Q: What does r2SCAN meta-GGA give for Bi2SiO5 (Cmc21)?
A: The electron band mass is 0.52 m₀.

Q: What does r2SCAN meta-GGA give for MgCd2TeO6 (R3)?
A: The electron band mass is 0.28 m₀.

Task: estimate the r2SCAN meta-GGA result for monoclinic potassium lithium zinc oxide KLiZn3O4 (No. 8).
Answer: electron band mass 0.33 m₀

Task: estimate the r2SCAN meta-GGA result for TlAuO2 (Cmcm).
Answer: electron band mass 1.35 m₀

Task: estimate the r2SCAN meta-GGA result for orthorhombic LiHgSeBr (No. 25).
Answer: electron band mass 0.23 m₀

Task: estimate the r2SCAN+rVV10 result for tetragonal Cd2SbI (No. 122).
Answer: electron band mass 0.12 m₀

Q: What does r2SCAN meta-GGA give for hexagonal sodium zinc phosphide NaZnP (No. 194)?
A: The electron band mass is 0.33 m₀.

Q: What does r2SCAN+rVV10 give for rhombohedral magnesium manganese bromide MgMnBr6 (No. 148)?
A: The electron band mass is 1.45 m₀.

Task: estimate the r2SCAN meta-GGA result for monoclinic LuSc(BO3)2 (No. 13).
Answer: electron band mass 2.18 m₀

Task: estimate the r2SCAN meta-GGA result for trigonal PbAs2O6 (No. 162).
Answer: electron band mass 0.39 m₀

Task: estimate the r2SCAN meta-GGA result for cubic PtGeS (No. 198).
Answer: electron band mass 1.85 m₀

Task: estimate the r2SCAN meta-GGA result for rhombohedral sodium lutetium sulfide NaLuS2 (No. 166).
Answer: electron band mass 0.54 m₀

Q: What does r2SCAN meta-GGA give for InTeCl (Pnma)?
A: The electron band mass is 0.26 m₀.

Task: estimate the r2SCAN meta-GGA result for trigonal magnesium cadmium arsenide MgCd2As2 (No. 164).
Answer: electron band mass 0.17 m₀

Task: estimate the r2SCAN+rVV10 result for tetragonal AgIn2PS2 (No. 119).
Answer: electron band mass 0.12 m₀

Q: What does r2SCAN meta-GGA give for rhombohedral lithium tin oxide Li8SnO6 (No. 148)?
A: The electron band mass is 0.64 m₀.